First-principles data

At the HSE06 at r²SCAN's lattice level, B on Ga's site next to a vacancy of As in zinc-blende GaAs (F-43m) (charge +1, Cs symmetry) shows a mean distance from B to 3 As neighbours (for the defect's B, 64-site cell, one k-point) of 2.055 Å.